DFT results

BeHgZn2Te4 (P-4m2, No. 115), Pmm2 chemical order, 57% hetero-pairs / DFT (PBE) (remark: doubtful: it includes the strain energy of another functional's geometry) / energy relative to the Pmm2 ordering with 29% unlike pairs: 1.352 meV atom⁻¹